{"formula": "trigonal NiCu2Al3(10-10) slab", "sg": "P-3m1", "case": "7.1 Å thick film", "xc": "revPBE", "remark": "doubtful: it includes the strain energy of another functional's geometry", "γ_surf [J m⁻²]": 1.18}